First-principles data

La2SnSe5 (Pbam) | r2SCAN+rVV10 | states at the Fermi level 0.046 per eV per atom
C12H8Cl2FeO4S8 (P-1) | r2SCAN+rVV10 | bulk modulus 16 GPa